First-principles data

Calculations on La8AuAl2 (No. 12) with r2SCAN yield an ε′(633 nm) of -9.9 and an imaginary part of the dielectric function at 633 nm of 25. Calculations on HfZrW4 (No. 216) with r2SCAN yield an ε′(633 nm) of 9.5 and an imaginary part of the dielectric function at 633 nm of 32. Calculations on Sr4InS5 (I4) with r²SCAN+rVV10 yield an ε′(633 nm) of 6.6 and an imaginary part of the dielectric function at 633 nm of 0.44. With r2SCAN, we obtain for Ca2Ag3InGa4 (P-4m2) an ε′(633 nm) of -9.4 and an imaginary part of the dielectric function at 633 nm of 10. With r2SCAN, we obtain for LiZn13 (No. 226) an ε′(633 nm) of -17 and an imaginary part of the dielectric function at 633 nm of 40. With r²SCAN+rVV10, we obtain for Mo2TeSe3 (No. 6) an ε′(633 nm) of 12 and an imaginary part of the dielectric function at 633 nm of 7.7. With r2SCAN, we obtain for Ba2Au4Ge3Bi (P-4m2) an ε′(633 nm) of -1.3 and an imaginary part of the dielectric function at 633 nm of 11. With r2SCAN, we obtain for Sr2Zn4InSi3 (No. 115) an ε′(633 nm) of 9.8 and an imaginary part of the dielectric function at 633 nm of 20. With r2SCAN, we obtain for Sc4Ru2Sn5 (No. 10) an ε′(633 nm) of -1.2 and an imaginary part of the dielectric function at 633 nm of 22. With r2SCAN, we obtain for Y2Pd2Ge (No. 15) an ε′(633 nm) of -0.26 and an imaginary part of the dielectric function at 633 nm of 18. Calculations on uranium borocarbide (UBC) (No. 63) with r2SCAN yield an ε′(633 nm) of -0.63 and an imaginary part of the dielectric function at 633 nm of 22. With r2SCAN, we obtain for Ti4AgGa5 (No. 123) an ε′(633 nm) of 2.3 and an imaginary part of the dielectric function at 633 nm of 19.